Calculated properties

## Br2Cs2F4Ge (I4/mmm, tetragonal)
HSE12s results
remark: doubtful
m_h* (harmonic average over directions): 3.111 m_0